Compound & Space group & System & Functional & Result \\
\hline
Rh9CrV2 & P4/mmm, tetragonal & - & MACE-MPA-0 (machine-learned potential) & shear modulus (Hill average) 150.6 GPa; Young's modulus (Hill average) 378.4 GPa; elastic constant C11 415.2 GPa; elastic constant C12 184.8 GPa; elastic constant C13 181.4 GPa; elastic constant C33 402.5 GPa \\
Sr2NiO3F & P4/nmm & - & PET-OMat-S (machine-learned potential) & shear modulus (Hill average) 45.62 GPa; Young's modulus (Hill average) 117.3 GPa; elastic constant C11 162.6 GPa; elastic constant C12 54.68 GPa; elastic constant C13 60.32 GPa; elastic constant C33 144.6 GPa \\
MnCoNi14 & Amm2 & - & MACE-MPA-0 (machine-learned potential) & shear modulus (Hill average) 90.17 GPa; Young's modulus (Hill average) 234.9 GPa; Poisson's ratio (Hill average) 0.302; longitudinal speed of sound in a polycrystal 6.011 km/s; transverse speed of sound in a polycrystal 3.199 km/s; elastic Debye temperature 478.2 K \\
NbTiSr2O6 & Fm-3m, cubic & - & PET-OMat-S (machine-learned potential) & shear modulus (Hill average) 88.58 GPa; Young's modulus (Hill average) 225.7 GPa; elastic constant C11 316.1 GPa; elastic constant C12 91.18 GPa; elastic constant C44 75.46 GPa; Poisson's ratio (Hill average) 0.274 \\
K2ZnSnSe4 & I-42m & on the lattice of Tl2ZnSnSe4 & SevenNet-0 (machine-learned potential) & shear modulus (Hill average) 7.35 GPa; Young's modulus (Hill average) 19.41 GPa; elastic constant C11 26.30 GPa; elastic constant C12 13.13 GPa; elastic constant C13 8.57 GPa; elastic constant C33 54.11 GPa \\
In4BaGeSi2 & P4/mmm, tetragonal & - & SevenNet-0 (machine-learned potential) & shear modulus (Hill average) 5.64 GPa; Young's modulus (Hill average) 16.14 GPa; elastic constant C11 48.78 GPa; elastic constant C12 31.69 GPa; elastic constant C13 35.99 GPa; elastic constant C33 50.41 GPa \\
PdCo & Pmma, orthorhombic & under 20 GPa & EAM (force field) & shear modulus (Hill average) 64.85 GPa; Young's modulus (Hill average) 180.6 GPa; Poisson's ratio (Hill average) 0.392; longitudinal speed of sound in a polycrystal 5.657 km/s; transverse speed of sound in a polycrystal 2.381 km/s; elastic Debye temperature 350.1 K \\
Hg7S2Se2Te3 & R3m & - & PET-OMat-S+D3(BJ) (machine-learned potential) & shear modulus (Hill average) 12.52 GPa; Young's modulus (Hill average) 34.31 GPa; elastic constant C11 64.82 GPa; elastic constant C12 33.32 GPa; elastic constant C13 32.17 GPa; elastic constant C33 72.65 GPa \\
Cu2Ge3 & P63/mmc & on the lattice of Au2Ge3 & PET-OMAD-S (machine-learned potential) & shear modulus (Hill average) 12.18 GPa; Young's modulus (Hill average) 32.39 GPa; elastic constant C11 55.37 GPa; elastic constant C12 20.44 GPa; elastic constant C13 14.32 GPa; elastic constant C33 77.57 GPa \\
Al4InBAs6 & P3m1, trigonal & - & PET-MAD-S 1.6 (machine-learned potential) & shear modulus (Hill average) 38.48 GPa; Young's modulus (Hill average) 97.57 GPa; elastic constant C11 121.1 GPa; elastic constant C12 43.53 GPa; elastic constant C13 37.32 GPa; elastic constant C33 154.0 GPa \\
ScKSiSe2S2 & P21, monoclinic & - & MACE-MPA-0 (machine-learned potential) & shear modulus (Hill average) 11.77 GPa; Young's modulus (Hill average) 30.14 GPa; Poisson's ratio (Hill average) 0.280; longitudinal speed of sound in a polycrystal 3.547 km/s; transverse speed of sound in a polycrystal 1.960 km/s; elastic Debye temperature 219.8 K \\
Fe2Sr3O4Br2 & I4/mmm, tetragonal & - & PET-OMat-S (machine-learned potential) & shear modulus (Hill average) 23.43 GPa; Young's modulus (Hill average) 58.17 GPa; elastic constant C11 128.8 GPa; elastic constant C12 69.12 GPa; elastic constant C13 12.47 GPa; elastic constant C33 24.24 GPa \\
CdLi2SiTe4 & I-42m, tetragonal & - & PBEsol & shear modulus (Hill average) 10.29 GPa; Young's modulus (Hill average) 27.65 GPa; elastic constant C11 43.18 GPa; elastic constant C12 29.32 GPa; elastic constant C13 22.57 GPa \\
Fe3Ir & P4/mmm & - & PET-OMat-S (machine-learned potential) & shear modulus (Hill average) 85.92 GPa; Young's modulus (Hill average) 222.5 GPa; elastic constant C11 316.6 GPa; elastic constant C12 76.60 GPa; elastic constant C13 144.7 GPa; elastic constant C33 261.1 GPa \\
C26H12Se8 & P-1 & - & r²SCAN+D3(BJ) & shear modulus (Hill average) 5.09 GPa; Young's modulus (Hill average) 13.42 GPa; Poisson's ratio (Hill average) 0.319 \\
In2YNaBr6 & R3, rhombohedral & - & r2SCAN & shear modulus (Hill average) 5.22 GPa; Young's modulus (Hill average) 14.10 GPa; elastic constant C11 26.27 GPa; elastic constant C12 18.45 GPa; elastic constant C13 11.22 GPa \\
AgRu5Ta4 & C2/m, monoclinic & - & PET-MAD-S 1.6 (machine-learned potential) & shear modulus (Hill average) 93.75 GPa; Young's modulus (Hill average) 245.5 GPa; Poisson's ratio (Hill average) 0.309; longitudinal speed of sound in a polycrystal 4.901 km/s; transverse speed of sound in a polycrystal 2.575 km/s; elastic Debye temperature 342.4 K \\
SnZrTiSe6 & P312, trigonal & - & r²SCAN+rVV10 & shear modulus (Hill average) 18.50 GPa; Young's modulus (Hill average) 46.82 GPa; elastic constant C11 103.4 GPa; elastic constant C12 35.78 GPa; elastic constant C13 10.93 GPa; elastic constant C33 33.38 GPa \\
Cd2SrN2 & P-3m1, trigonal & - & PBEsol & shear modulus (Hill average) 54.23 GPa; Young's modulus (Hill average) 137.5 GPa; elastic constant C11 177.4 GPa; elastic constant C12 59.15 GPa; elastic constant C13 69.75 GPa; elastic constant C33 138.6 GPa \\
Ba2RuCoO6 & Fm-3m & - & SevenNet-0 (machine-learned potential) & shear modulus (Hill average) 35.50 GPa; Young's modulus (Hill average) 95.55 GPa; Poisson's ratio (Hill average) 0.346 \\
AlNa2BO4 & I-4, tetragonal & - & SevenNet-l3i5 (machine-learned potential) & shear modulus (Hill average) 55.65 GPa; Young's modulus (Hill average) 140.9 GPa; elastic constant C11 210.8 GPa; elastic constant C12 40.27 GPa; elastic constant C13 79.18 GPa; elastic constant C33 110.1 GPa \\
Ta2ScLuO8 & P2, monoclinic & - & MACE-MPA-0 (machine-learned potential) & shear modulus (Hill average) 64.02 GPa; Young's modulus (Hill average) 169.3 GPa; Poisson's ratio (Hill average) 0.322; longitudinal speed of sound in a polycrystal 5.534 km/s; transverse speed of sound in a polycrystal 2.834 km/s; elastic Debye temperature 409.2 K \\
Ga2Mg2O2Se3 & P-3m1, trigonal & - & rev-vdW-DF2 & shear modulus (Hill average) 18.92 GPa; Young's modulus (Hill average) 49.23 GPa; elastic constant C11 94.49 GPa; elastic constant C12 49.96 GPa; elastic constant C13 13.96 GPa; elastic constant C33 55.07 GPa \\
AgRbC2 & P42/mmc, tetragonal & - & PBEsol & shear modulus (Hill average) 12.49 GPa; Young's modulus (Hill average) 32.43 GPa; elastic constant C11 163.1 GPa; elastic constant C12 4.56 GPa; elastic constant C13 6.29 GPa \\